First-principles data

Q: What does r²SCAN give for SrCa$_{3}$Pb$_{2}$Sn$_{2}$O$_{12}$ (#1)?
A: The mean bond length at the Ca site for 8-fold coordination is 2.566 Å.

Task: estimate the r²SCAN result for SrCaRu$_{2}$P$_{2}$ (#74).
Answer: mean bond length at the Ca site for 8-fold coordination 3.136 Å